| compound | symmetry | method | result |
|---|---|---|---|
| LaIr5 | P6/mmm | r2SCAN | La-site V_zz 11.5 ×10²¹ V/m²; EFG asymmetry (La) 0.00; magnitude of the La quadrupole coupling constant 57.3 MHz; highest nuclear quadrupole resonance frequency of lanthanum 12.3 MHz |
| CsCrP2Se2S5 | C2 | r2SCAN+rVV10 | formation energy from the elements -0.69 eV/atom |